{"compound": "Ga2 In2 P1 Sb3", "space_group": "R3m, no. 160", "method": "LAK", "remark": "doubtful: it includes the strain energy of another functional's geometry", "formation enthalpy [eV per atom]": -0.2}
{"compound": "Ga7AlBi8", "space_group": "P-4m2", "method": "GGA-PBEsol", "formation enthalpy [eV per atom]": 0.1}
{"compound": "Co4 Mo1 Ti1", "space_group": "F4̄3m, no. 216", "method": "DFT-LDA", "remark": "doubtful: it includes the strain energy of another functional's geometry", "formation enthalpy [eV per atom]": -0.2}
{"compound": "Ge2 Hf1 O6 Sn1", "space_group": "P4/mmm, no. 123", "method": "GGA-PBEsol", "formation enthalpy [eV per atom]": -1.7}
{"compound": "C1 Pb1 Si1 Sn1", "space_group": "R3m, no. 160", "method": "rev-vdW-DF2", "formation enthalpy [eV per atom]": 0.4}
{"compound": "B2 N1 Sb1", "space_group": "Cmm2, no. 35", "method": "PBE+D3(BJ)", "formation enthalpy [eV per atom]": 0.6}
{"compound": "Si7 Sn1", "space_group": "P4̄3m, no. 215", "method": "PET-OMAD-S (machine-learned potential)", "formation enthalpy [eV per atom]": 0.1}
{"compound": "Au2 Cd1 Sn1", "space_group": "F4̄3m, no. 216", "method": "PET-OMat-S (machine-learned potential)", "formation enthalpy [eV per atom]": 0.0}
{"compound": "GaTeCl", "system": "sheet", "method": "rSCAN", "remark": "doubtful: it includes the strain energy of another functional's geometry", "formation enthalpy [eV per atom]": -0.8}
{"compound": "Cu2 Mn1 S4 Sn1", "space_group": "Fmm2, no. 42", "method": "PET-OMat-S (machine-learned potential)", "formation enthalpy [eV per atom]": -0.4}
{"compound": "Nb1 W6", "space_group": "Fmmm, no. 69", "method": "r2SCAN meta-GGA", "remark": "doubtful: it includes the strain energy of another functional's geometry", "formation enthalpy [eV per atom]": 0.0}
{"compound": "HfPtS4", "space_group": "P2/m", "method": "PBE+rVV10L", "remark": "doubtful: it includes the strain energy of another functional's geometry", "formation enthalpy [eV per atom]": -0.9}
{"compound": "CrVO2F4", "space_group": "P31", "method": "PBE+U", "formation enthalpy [eV per atom]": -2.6}
{"compound": "In2 Mg1 Te4", "space_group": "I4̄, no. 82", "method": "SevenNet-l3i5+D3(BJ) (machine-learned potential)", "formation enthalpy [eV per atom]": -0.4}
{"compound": "Br1 F1 Na1", "space_group": "I4/mmm, no. 139", "method": "SevenNet-l3i5 (machine-learned potential)", "formation enthalpy [eV per atom]": -1.8}
{"compound": "Co6 Ta1 W1", "space_group": "P6̄m2, no. 187", "method": "GGA-PBEsol", "formation enthalpy [eV per atom]": -0.2}